Ti2Ni2Zn3(10-11) in R-3m, 10.7 Å thin film by r²SCAN => density of states within about 0.2 eV of the Fermi level 0.577 states/eV per atom
FeZn2(0 0 1) in Cmcm, 8.4 Å thin film by GGA-PBEsol => density of states within about 0.2 eV of the Fermi level 0.655 states/eV per atom, spin polarisation near the Fermi level -37.75 %, largest spin moment on one atom 2.456 μB
ThCr2Si2-type SrRh2As2(1 0 0), 4.0 Å thin film by LDA => density of states within about 0.2 eV of the Fermi level 1.052 states/eV per atom
La4N2O in R-3m by HSE => density of states within about 0.2 eV of the Fermi level 0.493 states/eV per atom
Pd5Sn(10-10) in R32, 5.5 Å thin film by r²SCAN => density of states within about 0.2 eV of the Fermi level 1.056 states/eV per atom
RhAuIn4, (101) thin film, ≈7-Å-thick layer, film plane {111} in the underlying cubic frame by LDA (remark: doubtful) => density of states within about 0.2 eV of the Fermi level 0.502 states/eV per atom
WMn2Si(1 1 0) in Fm-3m, 10.1 Å thin film by r²SCAN => density of states within about 0.2 eV of the Fermi level 0.315 states/eV per atom, spin polarisation near the Fermi level -56.07 %, largest spin moment on one atom 2.569 μB
URhIn(10-10) in P-62m, 6.2 Å thin film by PBEsol+SOC (remark: doubtful) => density of states within about 0.2 eV of the Fermi level 2.104 states/eV per atom